Q: What does r²SCAN give for the (100) surface of η2-AlCu in C2/m (6.0 Å film)?
A: The work function is 4.32 eV.

Task: estimate the PBEsol+D3(BJ) result for Sn substituting for Ga (next to 3 Ge and 1 Se) in Ga2GeSe in R3m (1 in 32).
Answer: density of states within about 0.4 eV of the Fermi level 0.165 states/eV per atom

Task: estimate the GGA-PBE result for C$_{\mathrm{i}}$ (q = 0) in HfZr$_{2}$TiN$_{4}$ in R3m (32-atom simulation cell).
Answer: largest shift of a host atom 1.419 Å

Q: What does MS2 give for Ga$_{\mathrm{Cr}}$ (q = 0) in CrGaO$_{3}$ in R3c (40-atom simulation cell)?
A: The calculated widest gap near the Fermi level is 2.591 eV and the calculated gap between filled and empty levels is 2.591 eV.

Q: What does rVV10 give for W$_{2}$Ta$_{2}$S$_{3}$Te$_{5}$ in P3m1?
A: The volume is 24.1 Å³/atom.

Task: estimate the GGA-PBEsol result for a (0001) slab of β-Si$_{3}$N$_{4}$ in P6$_{3}$/m (t$_{film}$ = 7.3 Å).
Answer: ionization potential 5.82 eV

Q: What does GGA-PBEsol give for a (111)-oriented film of GdPt$_{3}$ (thickness ≈ 9 Å, Sc substituted for the outermost Gd)?
A: The magnetic moment is 0.88 μB/atom.

Q: What does rigid-ion Morse (force field) give for a (11$\bar{2}$0) slab of ordered Mg$_{0.5}$Zn$_{0.5}$O in R$\bar{3}$m (t$_{film}$ = 4.5 Å)?
A: The surface energy is 2.01 J/m2.

Q: What does LDA give for TiSSe in P3m1?
A: The density of states within about 0.2 eV of the Fermi level is 0.268 states/eV per atom and the mean Fermi velocity is 3.714 10⁵ m/s.

Task: estimate the vdW-DF-cx result for a (11$\bar{2}$0) slab of HfWN$_{2}$ in P$\bar{6}$m2 (t$_{film}$ = 8.8 Å).
Answer: calculated band gap 0.00 eV

Q: What does rev-vdW-DF2 give for a neutral Te-on-Se antisite (site 4 of 4) in Pt3TeSSe4 in Cm (27-atom cell, from the pure elements)?
A: The formation energy is 0.32 eV.

Task: estimate the GGA-PBE result for the (11-20) surface of MoSiC2 in R3m (6.2 Å film).
Answer: surface energy 1.84 J/m2

Q: What does GGA-PBE give for RuPd4AlI2 in I4/mmm?
A: The density of states within about 0.4 eV of the Fermi level is 0.758 states/eV per atom.

Task: estimate the r²SCAN result for Ti substituting for Mg in LiMgPtSn in F-43m (1 in 8) (remark: doubtful).
Answer: substitution energy -0.19 eV

Q: What does GGA-PBEsol give for Se$_{\mathrm{N}}$ (site 3 of 6) in In$_{2}$Ga$_{3}$AlN$_{6}$ in P3m1 (1 out of 24) (remark: doubtful)?
A: The substitution energy is 1.78 eV.

Task: estimate the GGA-PBE result for ScGaO$_{3}$ in C2/m (remark: doubtful: it includes the strain energy of another functional's geometry).
Answer: formation energy -2.68 eV/atom

Task: estimate the r2SCAN+rVV10 result for Va$_{\mathrm{W}}$ (q = 0) in WMoSTe$_{3}$ in P$\bar{3}$m1 (36-atom simulation cell) (remark: doubtful).
Answer: net spin moment of the cell 0.500 μB and largest spin moment on one atom 0.046 μB

Task: estimate the GGA-PBE result for Al$_{\mathrm{Si}}$ in sinoite (Si$_{2}$N$_{2}$O) (1 out of 12).
Answer: substitution energy 1.67 eV

Q: What does GGA-PBEsol give for MgCdCaO$_{3}$ in C2/m (remark: doubtful)?
A: The hole mass (harmonic mean over directions) is 3.038 m_e.

Q: What does GGA-PBEsol give for Al$_{\mathrm{Si}}$ in WGeSi in I4mm (1 out of 9)?
A: The substitution energy is 0.05 eV.

When SiO2 (amorphous) is measured, the electron affinity is 0.9 eV (298 K).
Q: What does HSE06@PBE give for a (010) slab of SiO$_{2}$ in Pna2$_{1}$ (t$_{film}$ = 7.0 Å)?
A: The electron affinity is 3.84 eV.

Task: estimate the GGA-PBE result for Nb substituting for Ge in Cu2FeGeS4 in I-42m (1 in 4) (remark: not the ground state).
Answer: density of states within about 0.4 eV of the Fermi level 0.370 states/eV per atom, spin polarisation near the Fermi level -72.85 %, net spin moment of the cell 15 μB and largest spin moment on one atom 2.967 μB

Q: What does PBE+D3(BJ) give for ordered In$_{0.5}$Ga$_{0.5}$Se in P$\bar{3}$m1?
A: The volume is 26.8 Å³/atom.

Task: estimate the r²SCAN result for Ge$_{\mathrm{P}}$ in Li$_{3}$PS$_{4}$ in Fmm2 (-0.75% biaxial strain in the (110) plane (indexed on the ordered cell), 1 in 4) (remark: doubtful: it includes the strain energy of another functional's geometry).
Answer: substitution energy 1.41 eV